First-principles data

[mTASK] MgZnGa2Al2O8 (Imm2), biaxial ε∥ = -1%, (001) plane: median optical transition energy E_med = 14.51 eV
[r²SCAN] WMoS3Se, free-standing 2D crystal, uniaxially strained in-plane by +2%, normal to a shortest lattice vector, remaining dimensions unchanged (remark: doubtful): IP = 5.99 eV
[HSE06] Li2RaSiSe4 (I-42m), lattice fixed to that of Li2RaGeSe4: theoretical bandgap = 3.03 eV
[HISS] Fe5Ru4Si3 (Imm2), lattice fixed to that of Fe5Co4Si3: net magnetization = 1.34 μB per atom
[HSE06+D3] Ca2PbCl6 (P-31m), biaxial ε∥ = +0.75%, (0001) plane: theoretical bandgap = 5.07 eV
[r²SCAN] AgCu2I4 (P-42m), biaxial ε∥ = +2%, (110) plane: DOS within ~0.2 eV of EF = 0.797 states/eV per atom, strain energy = 3.347 meV atom⁻¹, average in-plane stress (tensile positive) = 0.796 GPa
[HSEsol] zincblende InN: theoretical bandgap = 0.55 eV [measured: band gap 0.61 eV (zincblende, direct)]
[GGA-PBEsol] CoNb (Pm-3m): mean atomic volume = 14.1 Å³/atom
[SevenNet-0 (machine-learned potential)] Ti2V3Fe (R-3m): mean atomic volume = 14.4 Å³/atom
[r²SCAN] Nb2TaVGe4Sb4 (I4mm): DOS within ~0.4 eV of EF = 0.268 states/eV per atom
[AM05] NaCl-type ZnSe, under 8 GPa: DOS within ~0.2 eV of EF = 0.328 states/eV per atom, average band velocity magnitude at EF = 5.162 10⁵ m/s
[SevenNet-0 (machine-learned potential)] ScCuOTe (R-3m): formation energy per atom = -1.64 eV per atom
[r2SCAN+rVV10] ReTe2 (P-6m2): mean atomic volume = 27.5 Å³/atom
[HSE06] CsLaPb2O6 (P4/mmm): theoretical bandgap = 0.00 eV
[SCAN] C4H20Al4Cl2P2O6 (P-1) (remark: doubtful: it includes the strain energy of another functional's geometry): formation energy per atom = -0.86 eV per atom
[GGA-PBEsol] Zr3Bi2P (Cmcm): lowest ω_opt(Γ) (< 0 if imaginary) = 42.80 1/cm
[SCAN] K4BeAsP (R3m): CBM effective mass = 0.30 m_e
[GGA-PBEsol] davemaoite (CaSiO3) (Pm-3m), ε_[001] = -3%, uniaxial: CBM effective mass = 0.40 m_e
[HSE06] Ca2Nb2O7 (C2/m), biaxial ε∥ = +1%, (001) plane: theoretical minimum direct band gap = 5.830 eV
[GGA-PBEsol] AuVTe2 (R-3m), at 15 GPa (remark: doubtful): average band velocity magnitude at EF = 2.873 10⁵ m/s
[MVS] Sn2SeTe (P4/mmm), lattice fixed to that of Ge2SeTe: DOS within ~0.2 eV of EF = 0.143 states/eV per atom
[GGA-PBEsol] RbIrBiO6 (P312): theoretical bandgap = 0.00 eV
[optB88-vdW] Ge4SnS3Te2 (R3m), lattice fixed to that of Cd4SnS3Te2: theoretical minimum direct band gap = 0.478 eV
[GW (G₀W₀@PBEsol)] C8H2Cl4O4 (C2/m), at 3 GPa: theoretical bandgap = 5.33 eV
[GGA-PBEsol] Lu3SnC (Pm-3m): Poisson's ratio νH in the Hill approximation = 0.192, longitudinal wave speed cL in a polycrystal = 4.338 km s⁻¹, transverse acoustic velocity vT in polycrystalline form = 2.678 km s⁻¹, elastic Debye temperature θD = 320.6 K
[GGA-PBEsol] MnCoB2 (Pmc21): DOS within ~0.2 eV of EF = 0.634 states/eV per atom, near-EF spin polarization = -40.53 %, maximum local spin moment = 1.624 Bohr magnetons, E_MAE (easy axis > 0) = 0.000 meV atom⁻¹, magnetocrystalline anisotropy energy density (positive for an easy axis) = -0.008 MJ/m³, orbital moment of the most magnetic element = 0.009 Bohr magnetons
[HSE06] ZrTi3O8 (Pm), ε_[010] = +1.2%, uniaxial: theoretical minimum direct band gap = 4.188 eV
[r²SCAN] Cu2Sn3ZnO6 (P4mm) (remark: doubtful: it includes the strain energy of another functional's geometry): formation energy per atom = -1.05 eV per atom
[r²SCAN] Au4B (R-3m): mean atomic volume = 16.3 Å³/atom
[mBJ] Na2TlNbO4 (I-42m): CBM effective mass = 0.84 m_e
[SCAN] CaCoNiSi2 (Imma): DOS within ~0.4 eV of EF = 0.550 states/eV per atom
[HSE06] Ta3Cr4 (I4/mmm): theoretical bandgap = 0.00 eV